r2SCAN+rVV10 predicts that CrPS4 [C2/m] has a C44 of 7.7 GPa, a C55 of 13.4 GPa, a C66 of 53.2 GPa, a C15 of 2.1 GPa, a C25 of 4.5 GPa and a C35 of -2.2 GPa.

r2SCAN shifted to the HSE06 gap gives Pm3MgAlS7 [P63] a RI (long-wavelength limit) of 2.44, a high-frequency dielectric constant ε∞ of 5.95, a refractive index at 589 nm of 2.56, a long-wavelength birefringence of 0.017, a Δn at 589 nm of 0.017 and an Abbe no. of 16.

r2SCAN + SOC predicts that CoNi4Zn [P4/mmm] has a mL(Co) with spins along the c direction of 0.084 μ_B and a mL(Co) with spins along the a direction of 0.073 μ_B.

r2SCAN+rVV10 gives MgAs2Te4 [R-3m] a ratio of bulk modulus to shear modulus of 1.69, a vl of 3.32 km/s, a sound velocity vT (shear mode) of 1.91 km/s, an average sound velocity of 2.12 km/s, a TD of 208 K and a minimum lattice thermal conductivity κ_min of 0.43 W/(m·K).